{"compound": "tetragonal ordered ZnSe0.2S0.8", "space_group": "I-4m2", "system": "S antisite on the Zn site (S(Zn)), reduced coordinates (0, 0, 0.2), position 4e", "method": "r²SCAN with HSE06 band edges", "unpaired electron number in the q = +2 state": 0.00, "unpaired electron number in the q = +1 state": 1, "unpaired electron number in the q = 0 state": 0.00, "unpaired electron number in the q = -1 state": 1, "unpaired electron number in the q = -2 state": 0.00}
{"compound": "orthorhombic PtP2O6", "space_group": "Pmna", "system": "Cl at the O position (Cl(O)), 8i Wyckoff site with reduced coordinates (0.11, 0.26, 0.83)", "method": "r²SCAN with HSE06 band edges", "unpaired electron number in the q = +1 state": 0.00, "unpaired electron number in the q = 0 state": 1, "unpaired electron number in the q = -1 state": 0.00}